Computed values

Compound & System & Functional & Remark & Gallium 2p core-level binding energy minus its mean value in the film without defects [eV] \\
\hline
low-density a-InGaZnO$_{4}$ (ρ = 4.75 g/cm³) & Ga atom (with a share of the trapped electrons; neighbours O at 1.89, 1.93 and 1.94 Å; nearest metal Zn at 2.82 Å; 1.9 Å from the defect) at an O vacancy (charge 0; the missing O was bonded to 2 In, 1 Ga and 1 Zn; nearest metals Zn at 1.8 Å, Ga at 1.9 Å, In at 2.6 Å, In at 2.6 Å and Ga at 3.3 Å) & LAK ΔSCF on r2SCAN geometries & not checked against measurements; a learned potential made the glass & -0.92 \\